Simulation summary

When the (110) Ca3 Cd1 O4 surface in P4/mmm (9.5 Å film) is calculated with SevenNet-l3i5 (machine-learned potential), the surface energy σ is 0.60 J/m².